{"compound": "SrHgGeS4", "space_group": "Ama2", "method": "r2SCAN+rVV10 shifted to the HSE06 gap", "RI (long-wavelength limit)": 2.37, "high-frequency dielectric constant": 5.60, "refractive index at 589 nm": 2.50, "Δn (long-wavelength limit)": 0.223, "optical birefringence at 589 nm": 0.258, "Abbe no.": 14}
{"compound": "Na2LiVBr6", "space_group": "R3", "method": "r2SCAN+U+rVV10 shifted to the HSE06 gap", "RI (long-wavelength limit)": 1.90, "high-frequency dielectric constant": 3.60, "refractive index at 589 nm": 1.99, "Δn (long-wavelength limit)": 0.010, "optical birefringence at 589 nm": 0.026, "photon energy hν at the 1 per micron onset of direct absorption [eV]": 2.62}